First-principles data

triclinic Sr8Bi3SbO18 [P-1] / HSE06 hybrid DFT / calculated energy band gap: 2.11 eV
Cu2V4O11 [C2/m] / r²SCAN+U+rVV10 / atomic volume: 12.3 A^3/atom
Y3IrO6 [R-3] / HSE06 hybrid DFT / calculated lowest direct bandgap: 3.92 eV / calculated band gap including spin-orbit coupling: 3.74 eV / crystal density: 6.75 g/cm³ / decomposition energy (negative if stable): 40 meV per atom
hexagonal intermetallic Ni2Sn [P63/mmc], (0001) slab, no spin / r2SCAN meta-GGA (remark: perhaps lowered by a distortion) / γ_surf: 1.14 J m⁻²